crystal, space group, theory, result
N2OZr2, "P1, triclinic", DFT-r2SCAN, distance to the next valence band 0.05 eV
α-CoV2O6, C2/m, r2SCAN+U, shear modulus 38.9 GPa; Young's modulus 95.9 GPa; Poisson ratio 0.23; density 4.24 g/cm³; hydrostatic bulk modulus 28.9 GPa; universal anisotropy index 5.3
Mn3Co, I4/mmm, DFT-r2SCAN, states at the Fermi level 0.45 per eV per atom
O6Sr2TaTl, "P2_1/c, monoclinic", r2SCAN shifted to the HSE06 gap, refractive index at 589 nm (at 48° from c) 2.14; refractive index at 589 nm (at 13° from a) 2.15; refractive index at 589 nm (along b) 2.15
AlO3V, "Pnma, orthorhombic", r2SCAN+U, quadrupole coupling size (V) 5.95 MHz; highest NQR line (V) 1.17 MHz
BiSZr2, "R3m, rhombohedral", DFT-r2SCAN, "electrons per atom (filled shells, Zr 4d) 3.2; band centre from the Fermi level (filled shells, Zr 4d) -3.03 eV; electrons per atom (filled shells, Bi 6s) 1.6; band centre from the Fermi level (filled shells, Bi 6s) -11.57 eV; electrons per atom (filled shells, Bi 6p) 3.6; band centre from the Fermi level (filled shells, Bi 6p) -3.12 eV"
Ta2Pt3S8, Pbam, DFT-HSE06, computed least direct gap 1.41 eV; computed band gap with spin-orbit coupling 1.16 eV; computed least direct gap with spin-orbit coupling 1.34 eV
Al2VS4, C2/m, DFT-HSE06, computed band gap 2.69 eV